Q: What does B3PW91 give for monoclinic HgCdSe2 (Cm, No. 8)?
A: The calculated VBM–CBM gap is 0.91 eV.

Task: estimate the DFT-LDA result for Cu3TaS2Te2 (Cmm2) (+3% uniaxial strain along [010], other dimensions held).
Answer: calculated VBM–CBM gap 1.16 eV